According to r²SCAN with HSE06 band edges, La on Ag's site in La3AgSiS7 (P63) (remark: further charges may be stable) has a unpaired electrons (charge +2) of 0.00 and a unpaired electrons (charge +1) of 1.

At the r²SCAN with HSE06 band edges level, a Ga-on-Lu antisite defect in Lu3Ga5O12 garnet (remark: further charges may be stable) shows a unpaired electrons (charge +1) of 1, a unpaired electrons (charge 0) of 0.00 and a unpaired electrons (charge -2) of 0.00.